Calculated properties

Crystal, Space group, System, Theory, Result
CrLaF6, Fm-3m, "substitutional O impurity at the F site, substitution level 1/24", DFT-PBEsol, lattice constant a 8.407 Å; mean distance from the doped site to its nearest neighbour 1.665 Å; change in volume per atom -0.520 %
Ga2AlAs3, R3, -, DFT-r2SCAN, lattice constant a 6.924 Å; lattice constant c 19.77 Å
Ru3Mo2W, P-6m2, -, DFT-r2SCAN, lattice constant a 2.757 Å; lattice constant c 13.30 Å; density 12.88 g/cm³; mean distance to the nearest neighbour 2.724 Å; shortest distance between two atoms 2.720 Å
VPt12Zn3, P4/mmm, -, DFT-r2SCAN, lattice constant a 3.894 Å; lattice constant c 15.57 Å
Sn3Pb5S4Se4, Pmm2, "substitutional Ga impurity at the Sn site (site 3 of 3), substitution level 1/6", DFT-r2SCAN, lattice constant a 5.971 Å; lattice constant b 6.009 Å; lattice constant c 12.13 Å; mean distance from the doped site to its 6 nearest neighbours 2.994 Å; change in volume per atom -1.519 %
CuPt, Pmc21, "substitutional Al impurity at the Pt site (next to 9 Cu and 3 Pt), substitution level 1/12", DFT-r2SCAN, lattice constant a 3.799 Å; lattice constant b 7.983 Å; lattice constant c 5.330 Å; mean distance from the doped site to its 12 nearest neighbours 2.638 Å; change in volume per atom -0.401 %
MgIn8Bi6, R-3, "Sb substituting for Bi, 1 in 12", DFT-r2SCAN, lattice constant a 8.610 Å; lattice constant c 22.53 Å; mean distance from the doped site to its 7 nearest neighbours 3.113 Å; change in volume per atom -0.494 %
SnPd4Ba2Sb3, C222, -, DFT-r2SCAN, lattice constant a 6.696 Å; lattice constant b 6.711 Å; lattice constant c 10.88 Å